DFT results

According to r2SCAN+rVV10, the band of the antisymmetric deformation of CH3 bonded to Al (4 modes per cell) at the reacting site after the step O-H* + AlMe3 → O-AlMe2* + CH4 on amorphous InGaZnO4 with a surface OH density of 6.9 nm⁻² (slab model with a cell area of 1.2 nm²) (remark: such values missed their lab check in r2SCAN+rVV10; one small patch, and a learned potential made the glass; the product may have lower forms) has a harmonic vibrational frequency (intensity-weighted average) of 1454 cm^-1 and a harmonic band position after H → D exchange of 1050 cm^-1.

At the r2SCAN+rVV10 level, the band of the skeletal bend at N bonded to two C and two Ru (mixed with the antisymmetric Ru-N stretch of N bonded to two C and two Ru; the 2nd highest in wavenumber of 3 such; one mode per cell) at the reacting site before the step NMe2* → NMe* + CH3* (earlier: NMe2 is adsorbed alone) on clean Ru(0001) (slab model with a cell area of 1.0 nm²) (remark: such values missed their lab check in r2SCAN+rVV10) shows a harmonic frequency of 414 cm^-1 and a harmonic band position after H → D exchange of 374 cm^-1.